We ran detailed balance with unit sticking on r2SCAN+rVV10//rev-vdW-DF2 on CH3OH adsorbed on the nitrogen-terminated (10-11) face of epsilon-phase TaN (remark: the same calculation in rev-vdW-DF2 missed its lab check on binding energies) and found that its desorption rate constant at 200 °C, log10(k/s⁻¹) is -0.6, its desorption rate constant at 300 °C, log10(k/s⁻¹) is 2.3 and its desorption rate constant at 400 °C, log10(k/s⁻¹) is 4.3.
We ran detailed balance with unit sticking on rev-vdW-DF2 on TiBr4 adsorbed on the Al-terminated (110) surface of γ-TiAl (remark: this method missed its lab check on binding energies) and found that its desorption rate constant at 200 °C, log10(k/s⁻¹) is -7.3, its desorption rate constant at 300 °C, log10(k/s⁻¹) is -3.0 and its desorption rate constant at 400 °C, log10(k/s⁻¹) is -0.1.